{"compound": "ZrTi2Mo", "space_group": "P4/mmm", "system": "W_Ti defect, 1-in-16 replacement", "method": "r2SCAN", "substitution energy E_sub [eV]": 0.0}
{"compound": "OII-hafnia", "system": "Lu_Hf defect, 1-in-8 replacement", "method": "PBEsol", "remark": "doubtful: two programs disagree under PBEsol", "substitution energy E_sub [eV]": 2.3}